First-principles data

With BLYP, we obtain for trigonal InAlNSb [P3m1] a calculated bandgap of 0.00 eV. With hybrid DFT (HSE06), we obtain for Cd1 O2 Sr1 [R-3m] (using the SrCaO2 cell parameters) a calculated bandgap of 2.98 eV. Calculations on hexagonal SrAuP [P6$_{3}$/mmc] (on the lattice of SrAuAs) with DFT (PBEsol) yield a calculated bandgap of 0.00 eV. With hybrid DFT (HSE06), we obtain for InGa2Al2Sb5 [R3m] a calculated bandgap of 0.77 eV.